We ran GGA-PBE on DyFe6Ni4Si2 (space group Immm) and found that its lattice constant a is 4.766 Å, its lattice constant b is 8.071 Å and its lattice constant c is 8.416 Å.